Compound  Method  Remark  Result
Pm-3m CsPbBr3(110) on Fd-3m Ge(110), fit 2  r2SCAN+rVV10  -  work of separation 0.555 J/m²; shortest distance across 2.50 Å; interface dipole 0.0774 eV
Zr-terminated Zr₂SnC (0001) (211 MAX type) covered by NiAl (110)  r2SCAN+rVV10  -  work of separation 3.81 J/m²; work of adhesion (at most twice the metal's surface energy) 3.81 J/m²; contact angle 25.2 degrees; spacing 2.40 Å
KLaTe₂ (112̄0) grown on La₂O₂Se (011̄1)  r2SCAN+rVV10  -  work of separation 0.778 J/m²; shortest distance across 2.25 Å; interface dipole 0.240 eV
TaN-terminated Ta₂N (112̄1) (ε-Fe2N type) covered by Ba (110)  r2SCAN+rVV10  -  work of separation 1.64 J/m²; work of adhesion (at most twice the metal's surface energy) 0.798 J/m²; contact angle 0 degrees; spacing 2.77 Å
Sn (101) grown on Ag₂SiS₃ (101̄)  r2SCAN+rVV10  this method failed a lab check: work of separation  work of separation 0.447 J/m²
P-62m Yb3Si5(10-10) on C2/m As2Te3(100)  r2SCAN+rVV10  this method failed a lab check: work of separation  work of separation 1.10 J/m²
InSb (110) grown on SiGe (110)  r2SCAN+rVV10  -  work of separation 1.30 J/m²; shortest distance across 2.56 Å; interface dipole -0.693 eV
Pm-3m BaMoO3(100) on I-42m Cu2CdSiTe4(001)  r2SCAN+rVV10  this method failed a lab check: work of separation  work of separation 0.751 J/m²
I41/amd HfSiO4(101) on R-3m CsICl2(11-20)  r2SCAN+rVV10  -  work of separation 0.690 J/m²; shortest distance across 2.62 Å; interface dipole 0.477 eV
YB₄ (100) grown on SiGe (110)  r2SCAN+rVV10  this method failed a lab check: work of separation  work of separation 2.18 J/m²
Pd(111) on MgAl2O4(001) (spinel structure)  r2SCAN+rVV10  this method failed a lab check: a work of adhesion's change between two substrates  work of separation 0.950 J/m²; work of adhesion (at most twice the metal's surface energy) 0.953 J/m²; contact angle 120 degrees
BaTe₂ (112) grown on GaAs (110)  r2SCAN+rVV10  -  work of separation 0.646 J/m²; shortest distance across 2.67 Å; interface dipole -0.910 eV
cubic ZrO₂ (111) grown on ZnO (0001)B, coincidence cell 3  r2SCAN+rVV10  -  work of separation 2.50 J/m²; shortest distance across 2.02 Å; interface dipole 0.258 eV
Fm-3m Pt(100) on Fm-3m HoAs(100)  r2SCAN+rVV10  -  work of separation 3.13 J/m²; shortest distance across 2.43 Å; contact potential 1.83 eV
Nb (110) grown on Y₂SiO₅ (201̄)  r2SCAN+rVV10  this method failed a lab check: work of separation  work of separation 1.66 J/m²
MgSiAs₂ (001) grown on Ba₄As₂O (001)  r2SCAN+rVV10  -  work of separation 1.02 J/m²; shortest distance across 2.42 Å; interface dipole 1.16 eV
P63/mmc CrSb(10-11) on Pnma ZrPtGe(001)  r2SCAN+rVV10  -  work of separation 2.71 J/m²; shortest distance across 2.61 Å; contact potential -1.03 eV
TmTl (110) grown on La₂O₂Te (103)  r2SCAN+rVV10  this method failed a lab check: work of separation  work of separation 1.08 J/m²
Cu (111) grown on Mg₂Ge (111)  r2SCAN+rVV10  this method failed a lab check: work of separation  work of separation 1.58 J/m²
ZrN (100) grown on K₂PtS₂ (001)  r2SCAN+rVV10  this method failed a lab check: work of separation  work of separation 0.464 J/m²
LaOBr (001) (matlockite type) covered by Bi (0001)  r2SCAN+rVV10  this method failed a lab check: a work of adhesion's change between two substrates  work of separation 0.260 J/m²; work of adhesion (at most twice the metal's surface energy) 0.256 J/m²; contact angle 100 degrees
Fm-3m PbSe(100) on I4/mmm CaO2(001)  r2SCAN+rVV10  -  work of separation 0.409 J/m²; shortest distance across 2.73 Å; interface dipole 0.300 eV
I4/mmm In(101) on I-4 Ni3P(100), fit 3  r2SCAN+rVV10  -  work of separation 2.38 J/m²; shortest distance across 2.59 Å; contact potential -0.798 eV
SrF₂ (110) grown on InP (100), coincidence cell 4  r2SCAN+rVV10  -  work of separation 0.649 J/m²; shortest distance across 2.29 Å; interface dipole -1.70 eV